DFT results

formula	system	method	remark	result
amorphous In-Ga-Zn oxide (In:Ga:Zn = 1:2:1)	O atom (bonded to 1 In, 1 Ga and 1 Zn at 1.79 to 2.11 Å), defect-free, quenched sample 4	r²SCAN	such values missed their lab check; a learned potential made the glass	quadrupole coupling C_Q of ¹⁷O 4.81 MHz; field-gradient asymmetry η 0.47
underdense amorphous InGaZnO$_4$ of density 5.24 g/cm³	O atom (bonded to 1 In and 2 Ga; 3.19 Å from the defect) at interstitial H (charge -1; as H on metal; nearest metals Ga at 1.5 Å, Zn at 2.7 Å, Ga at 2.8 Å, Ga at 3.0 Å and In at 3.0 Å)	HSE06 on r2SCAN geometries	such values missed their lab check; a learned potential made the glass; usually not the lowest form at this charge	quadrupole coupling C_Q of ¹⁷O 3.84 MHz
amorphous Ga-Zn mixed oxide with a molar Ga-to-Zn ratio of 2:1	O atom (bonded to 1 Ga and 2 Zn; 3.62 Å from the defect) at interstitial H (charge -1; as H on metal; nearest metals Ga at 1.7 Å, Ga at 1.8 Å, Ga at 3.2 Å, Ga at 3.3 Å and Ga at 3.6 Å)	LAK on r2SCAN geometries	such values missed their lab check; a learned potential made the glass; usually not the lowest form at this charge; includes a lasting rearrangement of the glass	quadrupole coupling C_Q of ¹⁷O 4.57 MHz
amorphous In-Ga mixed oxide with a molar In-to-Ga ratio of 2:1	O atom (bonded to 2 In and 2 Ga; 2.44 Å from the defect) at interstitial H (charge +1; as a hydroxyl; nearest metals Ga at 2.4 Å, In at 2.4 Å, Ga at 2.6 Å, Ga at 2.6 Å and In at 2.8 Å)	LAK on r2SCAN geometries	such values missed their lab check; a learned potential made the glass; includes a lasting rearrangement of the glass; the sign means little, as η is near 1	quadrupole coupling C_Q of ¹⁷O 1.66 MHz
amorphous In-Ga-Zn-O (In:Ga:Zn = 2:1:2)	O atom (bonded to 2 In and 1 Ga at 1.83 to 2.09 Å), quenched sample no. 3, free of defects	HSE06 on r2SCAN geometries	such values missed their lab check; a learned potential made the glass	quadrupole coupling C_Q of ¹⁷O 5.69 MHz
amorphous In-Ga-Zn-O (In:Ga:Zn = 3:2:1)	O atom (bonded to 2 In, 1 Ga and 1 Zn; 3.26 Å from the defect) at an O vacancy holding one H (charge +1; as H on metal; the missing O was bonded to 3 In and 1 Ga; nearest metals Ga at 2.1 Å, In at 2.2 Å, In at 2.3 Å, In at 2.6 Å and Zn at 3.6 Å)	r²SCAN	such values missed their lab check; a learned potential made the glass	quadrupole coupling C_Q of ¹⁷O -3.71 MHz; field-gradient asymmetry η 0.24
amorphous In-Ga-Zn-O (In:Ga:Zn = 1:1:4)	O atom (bonded to 1 Ga and 2 Zn; 2.72 Å from the defect) at interstitial H (charge -1; as H on metal; nearest metals Zn at 1.6 Å, Zn at 2.0 Å, Zn at 2.5 Å, Zn at 2.7 Å and Zn at 3.1 Å)	LAK on r2SCAN geometries	such values missed their lab check; a learned potential made the glass; usually not the lowest form at this charge; the sign means little, as η is near 1	quadrupole coupling C_Q of ¹⁷O -3.15 MHz
am-Ga$_2$O$_3$	O atom (bonded to 3 Ga; 3.30 Å from the defect) at interstitial H (charge +1; as a hydroxyl; nearest metals Ga at 2.5 Å, Ga at 2.7 Å, Ga at 2.8 Å, Ga at 2.8 Å and Ga at 2.8 Å)	HSE06 on r2SCAN geometries	such values missed their lab check; a learned potential made the glass	quadrupole coupling C_Q of ¹⁷O 4.21 MHz